Calculated properties

- wurtzite MgO in P63mc, +4.5% shear strain between [11-20] and [1-100]: GW (G0W0 from PBEsol) calculated smallest direct gap 5.705 eV; vs measured: unstrained MgO (magnesia, Fm-3m): band gap 7.8 eV
- HfZrTiGeO8 in I-4, +3% biaxial strain in the (001) plane: DFT (PBEsol) calculated smallest direct gap 3.059 eV
- ordered Hf0.5Zr0.5O2 in P21/c: HSE06@PBE calculated smallest direct gap 5.706 eV
- indium aluminum oxide (InAlO3) in P63/mmc: PBE+D2 calculated smallest direct gap 2.467 eV